{"compound": "BaPtSb", "space_group": "P-6m2", "system": "copper dopant on a platinum site, 1 out of 8", "method": "DFT (PBE)", "remark": "doubtful", "N(E) within ~0.4 eV of E_F [states/eV per atom]": 0.504}
{"compound": "akimotoite (magnesium metasilicate)", "space_group": "R-3", "system": "(11-20) slab, 7.1 Å slab", "method": "DFT-LDA", "E_vac − E_VBM [eV]": 6.94}
{"compound": "TiSnPtSe6", "space_group": "Cm", "system": "sheet, 1 monolayer", "method": "DFT (PBE)", "calculated band gap [eV]": 0.47}
{"compound": "In2GaP3", "space_group": "Imm2", "system": "Zn substituting for In, 1 in 10", "method": "DFT (PBE)", "calculated maximum gap around the Fermi energy [eV]": 0.747, "calculated highest occupied to lowest unoccupied eigenvalue gap [eV]": 0.000}
{"compound": "Y2ScInN4", "space_group": "R-3m", "method": "PET-OMAD-S (machine-learned potential)", "G_H [GPa]": 101.4, "Hill-averaged Young's modulus [GPa]": 253.2, "second-order elastic constant C11 [GPa]": 323.7, "second-order elastic constant C12 [GPa]": 100.0, "second-order elastic constant C13 [GPa]": 87.90, "second-order elastic constant C33 [GPa]": 311.5}
{"compound": "HfMoAs2", "space_group": "Imm2", "system": "neutral O interstitial, 36-atom cell", "method": "DFT (PBEsol)", "maximum atomic displacement in the host lattice [angstrom]": 0.152}
{"compound": "Li2AgCl3", "space_group": "Immm", "system": "(010) slab, 7.9 Å slab", "method": "DFT (PBEsol)", "electron affinity [eV]": 2.78}
{"compound": "MnFe6", "space_group": "C2/m", "method": "MEAM (force field)", "K_0 [GPa]": 165}
{"compound": "trigonal tellurium", "space_group": "P3_121", "method": "DFT (PBE)", "a-axis lattice constant [angstrom]": 4.473, "lattice parameter c [angstrom]": 5.959, "ρ [g/cc]": 6.155, "experiment": "a = 4.457, c = 5.929 Å (hexagonal (A8), 293 K), density 6.25 g/cm³ (metallic, 293 K)"}
{"compound": "β-silicon carbide", "system": "(110) slab, slab thickness 9.2 Å, H-passivated", "method": "GLLB-SC", "calculated E_g (direct) [eV]": 3.479, "experiment": "bulk SiC (3C, F-43m): smallest direct gap 6.0 eV (298 K)"}
{"compound": "FePtNi", "space_group": "P3m1", "system": "(11-20) slab, 6.6 Å slab", "method": "PET-OMat-S (machine-learned potential)", "surface energy [J/m²]": 2.19}
{"compound": "molybdenum phosphide", "space_group": "P6_3/mmc", "system": "(11-20) slab, 4.8 Å slab", "method": "PET-MAD-S 1.6 (machine-learned potential)", "surface energy [J/m²]": 2.23}
{"compound": "MoAs", "space_group": "I41md", "system": "under +0.5% of biaxial strain in the (001) plane", "method": "WC", "N(E) within ~0.4 eV of E_F [states/eV per atom]": 0.659}
{"compound": "ThSiS", "space_group": "I4/mmm", "system": "aluminum dopant on a silicon site, 1 out of 10", "method": "r²SCAN+SOC", "remark": "doubtful", "N(E) within ~0.4 eV of E_F [states/eV per atom]": 0.225}
{"compound": "ordered GeS0.5Te0.5", "space_group": "Cm", "system": "(010) slab, 12.1 Å slab", "method": "HSE06 hybrid DFT", "calculated E_g (direct) [eV]": 1.441}
{"compound": "TiWTe8", "space_group": "P422", "system": "(100) slab, 6.4 Å slab", "method": "DFT (PBE)", "remark": "doubtful: it includes the strain energy of another functional's geometry", "surface energy [J/m²]": 0.05}
{"compound": "Ga2AsI", "space_group": "Cm", "system": "sheet, 2-layer", "method": "r²SCAN+D3(BJ)", "calculated band gap [eV]": 0.00}
{"compound": "Mn2B", "space_group": "I4/mcm", "system": "(101) surface, 6.4 Å film", "method": "PET-MAD-S 1.6 (machine-learned potential)", "surface energy [J/m²]": 3.85}
{"compound": "1T-TiSSe", "system": "sheet, 5-layer", "method": "DFT (PBEsol)", "remark": "doubtful: it includes the strain energy of another functional's geometry", "cleaving energy [J/m²]": 0.10}
{"compound": "TiCuAl4", "space_group": "Amm2", "method": "SevenNet-l3i5 (machine-learned potential)", "K_0 [GPa]": 99}
{"compound": "LiNaAg2O2", "space_group": "C2/c", "system": "neutral sodium on the lithium site, supercell of 24 atoms", "method": "HSE06@PBE", "calculated maximum gap around the Fermi energy [eV]": 2.083, "calculated highest occupied to lowest unoccupied eigenvalue gap [eV]": 2.083}
{"compound": "InGaS3", "space_group": "R3c", "method": "DFT (PBEsol)", "electron band mass [mₑ]": 0.07}
{"compound": "NbW2Mo3", "space_group": "C2/m", "system": "(100) slab, 4.7 Å slab", "method": "DFT (PBEsol)", "surface energy [J/m²]": 4.12}
{"compound": "V3B2", "space_group": "P4/mbm", "system": "(100) slab, 11.5 Å slab", "method": "r2SCAN meta-GGA", "N(E) within ~0.2 eV of E_F [states/eV per atom]": 0.563}